Calculated properties

O vacancy with added NH near the interface of amorphous SiO$_{2}$ on amorphous InGaZnO$_{4}$, 3.3 Å into the amorphous InGaZnO4 from interface 1; TASK (remark: one site in one model; shallow levels aren't counted; the passivant doesn't stay bonded at the defect; includes a wider rearrangement of the stack; a more oxidized form may be more stable; its depth differs with its charge); stable charge with the Fermi level at the VBM of amorphous InGaZnO4 6 e